Calculated properties

* a-InGaZnO4 cooled at a rate of 3 × 10¹² K/s, O atom (bonded to 2 Ga and 2 Zn; 3.75 Å from the defect) at interstitial H (charge +1; as a hydroxyl; nearest metals In at 2.5 Å, In at 2.7 Å, In at 2.7 Å, Zn at 2.7 Å and Ga at 2.7 Å): r²SCAN (remark: not checked against measurements; a learned potential made the glass; without the cell's charged background, about 0.2 eV higher per unit of positive charge; with the core hole its sign may differ) initial-state O 1s core-level binding energy shift relative to the O average in the defect-free film 0.88 eV, O 1s binding energy shift in the initial-state approximation, relative to the same atom without the defect 0.06 eV
* amorphous In-Zn mixed oxide with a molar In-to-Zn ratio of 1:1, O atom (bonded to 2 In and 1 Zn; 3.01 Å from the defect) at an O vacancy (charge 0; the missing O was bonded to 2 In and 1 Zn; nearest metals In at 1.7 Å, Zn at 2.0 Å, In at 2.2 Å, In at 3.1 Å and Zn at 3.8 Å): r²SCAN (remark: not checked against measurements; a learned potential made the glass; with the core hole its sign may differ) initial-state O 1s core-level binding energy shift relative to the O average in the defect-free film -0.11 eV, O 1s binding energy shift in the initial-state approximation, relative to the same atom without the defect 0.07 eV
* a-InGaZnO (In:Ga:Zn = 2:1:1), O atom (bonded to 3 In and 1 Ga; 2.83 Å from the defect) at an O vacancy holding one H (charge -1; as H on metal; the missing O was bonded to 4 In; nearest metals In at 1.9 Å, In at 2.4 Å, In at 2.7 Å, In at 2.9 Å and In at 3.5 Å): r²SCAN (remark: not checked against measurements; a learned potential made the glass; it may ionize in a larger cell; metals trap two of the electrons, and in HSE06 such forms are almost never as stable as charge +1; without the cell's charged background, about 0.2 eV higher per unit of positive charge; with the core hole its sign may differ) initial-state O 1s core-level binding energy shift relative to the O average in the defect-free film 0.39 eV, O 1s binding energy shift in the initial-state approximation, relative to the same atom without the defect 0.16 eV
* amorphous Ga2O3, O atom (bonded to 3 Ga; 2.83 Å from the defect) at interstitial H (charge +1; as a hydroxyl; nearest metals Ga at 2.5 Å, Ga at 2.6 Å, Ga at 2.9 Å, Ga at 3.0 Å and Ga at 3.3 Å): r²SCAN (remark: not checked against measurements; a learned potential made the glass; without the cell's charged background, about 0.2 eV higher per unit of positive charge; with the core hole its sign may differ) initial-state O 1s core-level binding energy shift relative to the O average in the defect-free film 0.12 eV, O 1s binding energy shift in the initial-state approximation, relative to the same atom without the defect 0.07 eV
* amorphous Ga-Zn oxide (Ga:Zn = 1:1), O atom (bonded to 2 Ga and 1 Zn; 3.10 Å from the defect) at an O vacancy holding two H (charge 0; as two H on metals; the missing O was bonded to 2 Ga and 2 Zn; nearest metals Ga at 1.9 Å, Zn at 2.3 Å, Zn at 2.7 Å, Zn at 3.0 Å and Ga at 3.0 Å): r²SCAN (remark: not checked against measurements; a learned potential made the glass; with the core hole its sign may differ) initial-state O 1s core-level binding energy shift relative to the O average in the defect-free film 0.28 eV, O 1s binding energy shift in the initial-state approximation, relative to the same atom without the defect -0.12 eV
* amorphous In-Zn oxide (In:Zn = 1:3), O atom (bonded to 1 In and 3 Zn; 1.91 Å from the defect) at interstitial H (charge -1; as a hydroxyl; nearest metals Zn at 2.4 Å, Zn at 2.5 Å, Zn at 2.6 Å, Zn at 2.6 Å and Zn at 2.7 Å): r²SCAN (remark: not checked against measurements; a learned potential made the glass; it may ionize in a larger cell; metals trap two of the electrons, and in HSE06 such forms are almost never as stable as charge +1; without the cell's charged background, about 0.2 eV higher per unit of positive charge; with the core hole its sign may differ) initial-state O 1s core-level binding energy shift relative to the O average in the defect-free film 0.12 eV, O 1s binding energy shift in the initial-state approximation, relative to the same atom without the defect 0.00 eV
* a-InGaZnO (In:Ga:Zn = 3:1:1), O atom (bonded to 3 In and 1 Ga; 2.94 Å from the defect) at an O vacancy (charge 0; the missing O was bonded to 2 In and 1 Ga; nearest metals Ga at 1.6 Å, In at 1.9 Å, In at 2.6 Å, In at 3.5 Å and In at 3.7 Å): r²SCAN (remark: not checked against measurements; a learned potential made the glass; it may ionize in a larger cell; with the core hole its sign may differ) initial-state O 1s core-level binding energy shift relative to the O average in the defect-free film -0.07 eV, O 1s binding energy shift in the initial-state approximation, relative to the same atom without the defect 0.02 eV
* amorphous In-Ga-Zn oxide (In:Ga:Zn = 1:3:2), O atom (bonded to 1 In, 1 Ga and 1 Zn; 3.71 Å from the defect) at interstitial H (charge +1; as a hydroxyl; nearest metals Ga at 2.5 Å, In at 2.6 Å, Zn at 2.7 Å, Ga at 2.9 Å and Ga at 3.3 Å): r²SCAN (remark: not checked against measurements; a learned potential made the glass; without the cell's charged background, about 0.2 eV higher per unit of positive charge; with the core hole its sign may differ) initial-state O 1s core-level binding energy shift relative to the O average in the defect-free film -0.60 eV, O 1s binding energy shift in the initial-state approximation, relative to the same atom without the defect 0.10 eV